Relaxed structures from a DFT study of CH4 adsorbed on bare TiC(100)

They can include metastable forms and reference structures, such as a clean host or a free molecule. Learned potentials proposed many of the starting structures, and made any amorphous part.

A slab (C53H4Ti52), relaxed in r2SCAN+rVV10 with the first 52 atoms held:
109
Lattice="11.0156 0 0 0 11.0156 0 0 0 24" pbc="T T F"
C 0 0 5
Ti 2.118 0.424 5
C 4.237 0.847 5
Ti 6.355 1.271 5
C 8.473 1.695 5
Ti 10.592 2.118 5
C 1.695 2.542 5
Ti 3.813 2.966 5
C 5.931 3.389 5
Ti 8.05 3.813 5
C 10.168 4.237 5
Ti 1.271 4.66 5
C 3.389 5.084 5
Ti 5.508 5.508 5
C 7.626 5.931 5
Ti 9.745 6.355 5
C 0.847 6.779 5
Ti 2.966 7.203 5
C 5.084 7.626 5
Ti 7.203 8.05 5
C 9.321 8.473 5
Ti 0.424 8.897 5
C 2.542 9.321 5
Ti 4.66 9.745 5
C 6.779 10.168 5
Ti 8.897 10.592 5
Ti 0 0 7.16
C 2.118 0.424 7.16
Ti 4.237 0.847 7.16
C 6.355 1.271 7.16
Ti 8.473 1.695 7.16
C 10.592 2.118 7.16
Ti 1.695 2.542 7.16
C 3.813 2.966 7.16
Ti 5.931 3.389 7.16
C 8.05 3.813 7.16
Ti 10.168 4.237 7.16
C 1.271 4.66 7.16
Ti 3.389 5.084 7.16
C 5.508 5.508 7.16
Ti 7.626 5.931 7.16
C 9.745 6.355 7.16
Ti 0.847 6.779 7.16
C 2.966 7.203 7.16
Ti 5.084 7.626 7.16
C 7.203 8.05 7.16
Ti 9.321 8.473 7.16
C 0.424 8.897 7.16
Ti 2.542 9.321 7.16
C 4.66 9.745 7.16
Ti 6.779 10.168 7.16
C 8.897 10.592 7.16
C 0 0 9.321
Ti 2.119 0.424 9.295
C 4.237 0.847 9.321
Ti 6.355 1.271 9.294
C 8.473 1.695 9.321
Ti 10.592 2.119 9.294
C 1.695 2.542 9.321
Ti 3.813 2.966 9.295
C 5.931 3.389 9.321
Ti 8.05 3.813 9.294
C 10.168 4.236 9.321
Ti 1.271 4.66 9.294
C 3.389 5.084 9.321
Ti 5.508 5.508 9.294
C 7.626 5.931 9.321
Ti 9.744 6.357 9.297
C 0.847 6.779 9.321
Ti 2.966 7.203 9.295
C 5.084 7.626 9.321
Ti 7.204 8.05 9.297
C 9.321 8.473 9.325
Ti 0.422 8.897 9.297
C 2.542 9.321 9.321
Ti 4.66 9.744 9.295
C 6.779 10.168 9.321
Ti 8.898 10.59 9.297
Ti 0.001 0.001 11.397
Ti 4.237 0.847 11.399
Ti 8.474 1.694 11.398
Ti 1.695 2.542 11.399
Ti 5.931 3.389 11.399
Ti 10.168 4.237 11.398
Ti 3.39 5.084 11.399
Ti 7.625 5.93 11.397
Ti 0.849 6.778 11.397
Ti 5.085 7.626 11.398
Ti 9.321 8.473 11.416
Ti 2.542 9.321 11.399
Ti 6.777 10.169 11.397
C 2.119 0.424 11.504
C 6.355 1.271 11.504
C 10.592 2.118 11.504
C 3.813 2.966 11.504
C 8.05 3.813 11.504
C 1.272 4.66 11.504
C 5.508 5.508 11.504
C 9.746 6.351 11.502
C 2.966 7.202 11.504
C 7.2 8.049 11.504
C 0.426 8.898 11.505
C 4.66 9.745 11.504
C 8.896 10.596 11.502
H 9.493 7.59 14.033
H 9.146 9.354 14.055
C 9.227 8.446 14.656
H 8.269 8.25 15.134
H 10.003 8.589 15.407

A slab (C53H4Ti52), relaxed in r2SCAN+rVV10 with the first 52 atoms held:
109
Lattice="11.0156 0 0 0 11.0156 0 0 0 24" pbc="T T F"
C 0 0 5
Ti 2.118 0.424 5
C 4.237 0.847 5
Ti 6.355 1.271 5
C 8.473 1.695 5
Ti 10.592 2.118 5
C 1.695 2.542 5
Ti 3.813 2.966 5
C 5.931 3.389 5
Ti 8.05 3.813 5
C 10.168 4.237 5
Ti 1.271 4.66 5
C 3.389 5.084 5
Ti 5.508 5.508 5
C 7.626 5.931 5
Ti 9.745 6.355 5
C 0.847 6.779 5
Ti 2.966 7.203 5
C 5.084 7.626 5
Ti 7.203 8.05 5
C 9.321 8.473 5
Ti 0.424 8.897 5
C 2.542 9.321 5
Ti 4.66 9.745 5
C 6.779 10.168 5
Ti 8.897 10.592 5
Ti 0 0 7.16
C 2.118 0.424 7.16
Ti 4.237 0.847 7.16
C 6.355 1.271 7.16
Ti 8.473 1.695 7.16
C 10.592 2.118 7.16
Ti 1.695 2.542 7.16
C 3.813 2.966 7.16
Ti 5.931 3.389 7.16
C 8.05 3.813 7.16
Ti 10.168 4.237 7.16
C 1.271 4.66 7.16
Ti 3.389 5.084 7.16
C 5.508 5.508 7.16
Ti 7.626 5.931 7.16
C 9.745 6.355 7.16
Ti 0.847 6.779 7.16
C 2.966 7.203 7.16
Ti 5.084 7.626 7.16
C 7.203 8.05 7.16
Ti 9.321 8.473 7.16
C 0.424 8.897 7.16
Ti 2.542 9.321 7.16
C 4.66 9.745 7.16
Ti 6.779 10.168 7.16
C 8.897 10.592 7.16
C 0 0 9.321
Ti 2.119 0.424 9.294
C 4.237 0.847 9.321
Ti 6.355 1.271 9.294
C 8.473 1.695 9.321
Ti 10.592 2.119 9.294
C 1.695 2.542 9.321
Ti 3.813 2.966 9.295
C 5.931 3.389 9.321
Ti 8.05 3.813 9.294
C 10.168 4.236 9.321
Ti 1.271 4.66 9.294
C 3.389 5.084 9.321
Ti 5.508 5.508 9.294
C 7.626 5.931 9.321
Ti 9.744 6.357 9.297
C 0.847 6.779 9.321
Ti 2.966 7.203 9.295
C 5.084 7.626 9.321
Ti 7.205 8.05 9.297
C 9.321 8.473 9.325
Ti 0.422 8.897 9.297
C 2.542 9.321 9.321
Ti 4.66 9.744 9.295
C 6.779 10.168 9.322
Ti 8.898 10.59 9.297
Ti 0.001 0.002 11.397
Ti 4.237 0.847 11.399
Ti 8.474 1.694 11.398
Ti 1.695 2.542 11.399
Ti 5.931 3.389 11.399
Ti 10.168 4.237 11.398
Ti 3.39 5.084 11.399
Ti 7.625 5.93 11.397
Ti 0.849 6.778 11.397
Ti 5.085 7.626 11.399
Ti 9.321 8.474 11.419
Ti 2.541 9.321 11.399
Ti 6.777 10.169 11.397
C 2.118 0.424 11.504
C 6.355 1.271 11.504
C 10.592 2.118 11.504
C 3.813 2.966 11.504
C 8.049 3.813 11.504
C 1.272 4.66 11.504
C 5.508 5.508 11.504
C 9.746 6.351 11.502
C 2.966 7.202 11.504
C 7.2 8.049 11.505
C 0.427 8.898 11.504
C 4.66 9.745 11.504
C 8.896 10.597 11.502
H 9.508 7.595 14.003
H 9.157 9.359 14.002
C 9.352 8.481 14.621
H 10.247 8.66 15.214
H 8.494 8.311 15.27

A slab (C53H4Ti52), relaxed in rev-vdW-DF2 with the first 52 atoms held:
109
Lattice="11.0101 0 0 0 11.0101 0 0 0 23.988" pbc="T T F"
C 0 0 4.997
Ti 2.117 0.424 4.997
C 4.235 0.847 4.997
Ti 6.352 1.27 4.997
C 8.469 1.694 4.997
Ti 10.587 2.117 4.997
C 1.694 2.541 4.997
Ti 3.811 2.965 4.997
C 5.928 3.387 4.997
Ti 8.046 3.811 4.997
C 10.163 4.235 4.997
Ti 1.27 4.658 4.997
C 3.387 5.082 4.997
Ti 5.505 5.505 4.997
C 7.622 5.928 4.997
Ti 9.74 6.352 4.997
C 0.847 6.776 4.997
Ti 2.965 7.199 4.997
C 5.082 7.622 4.997
Ti 7.199 8.046 4.997
C 9.316 8.469 4.997
Ti 0.424 8.893 4.997
C 2.541 9.316 4.997
Ti 4.658 9.74 4.997
C 6.776 10.163 4.997
Ti 8.893 10.587 4.997
Ti 0 0 7.156
C 2.117 0.424 7.156
Ti 4.235 0.847 7.156
C 6.352 1.27 7.156
Ti 8.469 1.694 7.156
C 10.587 2.117 7.156
Ti 1.694 2.541 7.156
C 3.811 2.965 7.156
Ti 5.928 3.387 7.156
C 8.046 3.811 7.156
Ti 10.163 4.235 7.156
C 1.27 4.658 7.156
Ti 3.387 5.082 7.156
C 5.505 5.505 7.156
Ti 7.622 5.928 7.156
C 9.74 6.352 7.156
Ti 0.847 6.776 7.156
C 2.965 7.199 7.156
Ti 5.082 7.622 7.156
C 7.199 8.046 7.156
Ti 9.316 8.469 7.156
C 0.424 8.893 7.156
Ti 2.541 9.316 7.156
C 4.658 9.74 7.156
Ti 6.776 10.163 7.156
C 8.893 10.587 7.156
C 0 0 9.314
Ti 2.117 0.424 9.288
C 4.235 0.847 9.314
Ti 6.352 1.27 9.288
C 8.469 1.694 9.314
Ti 10.587 2.117 9.287
C 1.694 2.541 9.314
Ti 3.811 2.964 9.288
C 5.928 3.388 9.314
Ti 8.046 3.811 9.288
C 10.163 4.235 9.314
Ti 1.27 4.66 9.29
C 3.388 5.082 9.314
Ti 5.505 5.505 9.288
C 7.622 5.928 9.314
Ti 9.741 6.352 9.29
C 0.847 6.775 9.317
Ti 2.962 7.199 9.29
C 5.082 7.622 9.314
Ti 7.199 8.046 9.288
C 9.316 8.469 9.314
Ti 0.424 8.891 9.29
C 2.541 9.316 9.314
Ti 4.658 9.74 9.288
C 6.775 10.163 9.314
Ti 8.893 10.587 9.287
Ti 0 -0.001 11.39
Ti 4.235 0.847 11.39
Ti 8.469 1.694 11.39
Ti 1.694 2.541 11.39
Ti 5.929 3.388 11.39
Ti 10.162 4.233 11.389
Ti 3.389 5.081 11.389
Ti 7.623 5.929 11.39
Ti 0.847 6.775 11.405
Ti 5.081 7.622 11.39
Ti 9.315 8.47 11.389
Ti 2.542 9.317 11.389
Ti 6.775 10.163 11.39
C 2.118 0.423 11.504
C 6.352 1.27 11.504
C 10.586 2.117 11.504
C 3.811 2.964 11.504
C 8.046 3.811 11.504
C 1.271 4.655 11.502
C 5.505 5.505 11.504
C 9.737 6.351 11.503
C 2.967 7.199 11.504
C 7.199 8.046 11.504
C 0.423 8.896 11.502
C 4.658 9.74 11.504
C 8.892 10.587 11.504
H 1.017 5.884 14.078
H 0.67 7.659 14.076
C 0.836 6.771 14.703
H 10.956 6.598 15.319
H 1.712 6.944 15.34

A slab (C53H4Ti52), relaxed in vdW-DF2 with the first 52 atoms held:
109
Lattice="11.2415 0 0 0 11.2415 0 0 0 24.492" pbc="T T F"
C 0 0 5.103
Ti 2.161 0.433 5.103
C 4.324 0.864 5.103
Ti 6.485 1.297 5.103
C 8.647 1.73 5.103
Ti 10.809 2.161 5.103
C 1.73 2.594 5.103
Ti 3.891 3.027 5.103
C 6.053 3.459 5.103
Ti 8.215 3.891 5.103
C 10.376 4.324 5.103
Ti 1.297 4.755 5.103
C 3.459 5.188 5.103
Ti 5.621 5.621 5.103
C 7.782 6.053 5.103
Ti 9.945 6.485 5.103
C 0.864 6.918 5.103
Ti 3.027 7.351 5.103
C 5.188 7.782 5.103
Ti 7.351 8.215 5.103
C 9.512 8.647 5.103
Ti 0.433 9.079 5.103
C 2.594 9.512 5.103
Ti 4.755 9.945 5.103
C 6.918 10.376 5.103
Ti 9.079 10.809 5.103
Ti 0 0 7.307
C 2.161 0.433 7.307
Ti 4.324 0.864 7.307
C 6.485 1.297 7.307
Ti 8.647 1.73 7.307
C 10.809 2.161 7.307
Ti 1.73 2.594 7.307
C 3.891 3.027 7.307
Ti 6.053 3.459 7.307
C 8.215 3.891 7.307
Ti 10.376 4.324 7.307
C 1.297 4.755 7.307
Ti 3.459 5.188 7.307
C 5.621 5.621 7.307
Ti 7.782 6.053 7.307
C 9.945 6.485 7.307
Ti 0.864 6.918 7.307
C 3.027 7.351 7.307
Ti 5.188 7.782 7.307
C 7.351 8.215 7.307
Ti 9.512 8.647 7.307
C 0.433 9.079 7.307
Ti 2.594 9.512 7.307
C 4.755 9.945 7.307
Ti 6.918 10.376 7.307
C 9.079 10.809 7.307
C 0 0 9.512
Ti 2.162 0.433 9.48
C 4.324 0.865 9.512
Ti 6.485 1.297 9.481
C 8.647 1.729 9.512
Ti 10.809 2.162 9.48
C 1.729 2.594 9.512
Ti 3.891 3.026 9.48
C 6.053 3.459 9.512
Ti 8.215 3.891 9.48
C 10.377 4.324 9.512
Ti 1.297 4.757 9.482
C 3.459 5.188 9.512
Ti 5.621 5.621 9.48
C 7.782 6.053 9.512
Ti 9.945 6.486 9.482
C 0.865 6.918 9.513
Ti 3.026 7.35 9.482
C 5.188 7.782 9.512
Ti 7.35 8.215 9.48
C 9.512 8.647 9.512
Ti 0.432 9.079 9.482
C 2.594 9.512 9.512
Ti 4.756 9.944 9.48
C 6.918 10.377 9.512
Ti 9.08 10.809 9.48
Ti 0 -0.001 11.622
Ti 4.324 0.865 11.623
Ti 8.647 1.729 11.623
Ti 1.729 2.595 11.622
Ti 6.053 3.459 11.623
Ti 10.376 4.323 11.622
Ti 3.46 5.188 11.622
Ti 7.783 6.053 11.623
Ti 0.865 6.918 11.629
Ti 5.188 7.782 11.623
Ti 9.511 8.648 11.621
Ti 2.595 9.513 11.622
Ti 6.918 10.377 11.623
C 2.162 0.432 11.733
C 6.485 1.297 11.733
C 10.809 2.162 11.733
C 3.891 3.027 11.733
C 8.215 3.891 11.733
C 1.297 4.754 11.732
C 5.621 5.62 11.733
C 9.943 6.485 11.732
C 3.028 7.351 11.732
C 7.35 8.215 11.733
C 0.432 9.081 11.732
C 4.756 9.945 11.732
C 9.079 10.809 11.733
H 1.036 6.04 14.596
H 0.683 7.793 14.593
C 0.807 6.907 15.217
H 11.124 6.722 15.764
H 1.625 7.073 15.917
